At the RPBE on rescaled r2SCAN geometries level, a freestanding (101) thin film (t = 1.12 nm) of tetragonal copper dialuminide (CuAl2) [I4/mcm] (atomic layers: 18, termination: Al on Cu (both surfaces), as-cut outer layer spacing: 0.34 Å, adsorbate: Cl (ordered, top surface), coverage: 4.3 atoms/nm², temperature: 300 K, current direction: [010]) (remark: not checked against measurements; for the clean film: partly reconstructed from the ideal cut) shows a G_bal/G_bal,clean along the same crystal direction of 0.791.

At the binary-encounter-Bethe (BEB) theory on G0W0 levels//ωB97X-D3(BJ) level, gaseous VF (name: vanadium monofluoride) (remark: not checked against measurements) shows a Maxwellian EII rate coefficient at kT_e = 2 eV of 5.4e-16 m³/s, a Maxwellian EII rate coefficient at kT_e = 3 eV of 2.8e-15 m³/s, a Maxwellian EII rate coefficient at kT_e = 5 eV of 1.2e-14 m³/s and a Maxwellian EII rate coefficient at kT_e = 10 eV of 4.8e-14 m³/s.